β-N₄Si₃, nearest-neighbor B_Si–C_N pair, charge +1, spin 1/2, on the N site with 3 Si at a mean 1.73 Å, about C1 symmetry, nucleus: Si with 4 N at 1.71 to 1.91 Å, 2.81 Å from the atom with the most spin / r²SCAN on HSE06 geometries (remark: the isotropic part lacks core polarization) / ²⁹Si isotropic hf coupling (Axx + Ayy + Azz)/3: -59.8 MHz / axial component b of the ²⁹Si hyperfine tensor (A∥ = a + 2b): -3.85 MHz